Calculated properties

monoclinic Cd$_{2}$MgSTe$_{3}$Zn (Cm, No. 8) by LDA (remark: doubtful: it includes the strain energy of another functional's geometry) => mixing energy relative to Cd$_{2}$Zn$_{2}$STe$_{3}$ and Cd$_{2}$Mg$_{2}$STe$_{3}$ in the P3m1 structure 4.187 meV per atom